According to PBE0, As1 O4 Sb1 (Pnna) has a calculated smallest valence-to-conduction band gap at the same k-point of 4.226 eV.